Compound & Case & Theory & Remark & Result \\
\hline
clean (110) facet of W & reaction Hf(NMe2)4 → Hf(NMe2)3* + NMe2* (Hf(NMe2)4 = tetrakis(dimethylamido)hafnium) at a full inhibitor layer of (tert-butyl)(dimethylamino)dimethylsilane (bound by SiMe2(tBu)(NMe2) → SiC8H20N* + ½ H2; 2.0 per nm²), 1.48 nm² cell & optB88-vdW//r2SCAN+rVV10 & not checked against measurements; the inhibitors move aside, over an unknown barrier & reaction energy before product desorption, relative to the separated reactants 1.55 eV \\
OH-terminated amorphous HfO$_2$ (6.7 OH nm⁻²) & reaction O-H* + Hf(NMe2)4 → O-Hf(NMe2)3* + HNMe2 (Hf(NMe2)4 = tetrakis(dimethylamido)hafnium) at a full inhibitor layer of 1-hexyne (bound by BuCCH + OH* → C6H9* + H2O; 5.0 per nm²), less one molecule per cell,, 1.19 nm² cell & r2SCAN+rVV10 & a surface atom is drawn up, over an unknown barrier; an unconfirmed saddle; one patch of a glass that a learned potential made & length of the reacting H–N bond in the transition-state structure 1.47 Å; length of the reacting Hf–O bond in the transition-state structure 2.20 Å; length of the reacting O–H bond in the transition-state structure 1.11 Å; length of the reacting Hf–N bond in the transition-state structure 2.25 Å \\
OH-terminated amorphous SiO$_2$ (4.1 OH nm⁻²) & reaction C5H10F3OSi* + H* → C5H11F3OSi at a full inhibitor layer of (dimethylamino)dimethyl(3,3,3-trifluoropropyl)silane (bound by SiMe2(C2H4CF3)(NMe2) + H* → SiC5H10F3* + C2H7N; 2.1 per nm²), 1.45 nm² cell & transition-state theory on HSE06-D3(BJ)//r2SCAN+rVV10 & r2SCAN+rVV10 missed its lab check on layers' densities and losses; no saddle was found; one patch of a glass that a learned potential made; the reference surface relaxed to a lower form; the slab has a lower form & log10(r$_{net}$ / s⁻¹) per site at 150 °C, competing reactions neglected -13.8; log10(r$_{net}$ / s⁻¹) per site at 250 °C, competing reactions neglected -7.5; log10(r$_{net}$ / s⁻¹) per site at 350 °C, competing reactions neglected -3.2; log10(r$_{net}$ / s⁻¹) per site at 450 °C, competing reactions neglected -0.2 \\
clean (0001) facet of Ru & bis(acetylacetonato)dicarbonylruthenium adsorbed on a full inhibitor layer of bis(dimethylamino)dimethylsilane (bound by SiMe2(NMe2)2 → SiC6H17N2* + ½ H2; 1.9 per nm²), 1.57 nm² cell & rev-vdW-DF2//r2SCAN+rVV10 & not checked against measurements & energy of molecular adsorption, with negative values meaning bound -0.62 eV \\
clean (100) surface of TiN & (ethylcyclopentadienyl)(pyrrolyl)ruthenium adsorbed on a full inhibitor layer of bis(dimethylamino)dimethylsilane (bound by SiMe2(NMe2)2 → SiC4H12N* + C2H6N*; 1.1 per nm²), 1.78 nm² cell & rev-vdW-DF2//r2SCAN+rVV10 & not checked against measurements; its electronic state is in doubt & energy of molecular adsorption, with negative values meaning bound -0.54 eV \\
clean (111) facet of Cu & reaction [C5H4N]* + HfCp2Me2 → Me* + [C5H4N]Hf(C5H5)2Me* (HfCp2Me2 = bis(cyclopentadienyl)dimethylhafnium) at a full inhibitor layer of pyridine (bound by pyridine → C5H4N* + ½ H2; 4.7 per nm²), less one molecule per cell,, 1.48 nm² cell & optB88-vdW//r2SCAN+rVV10 & not checked against measurements & reaction energy before product desorption, relative to the separated reactants 0.89 eV \\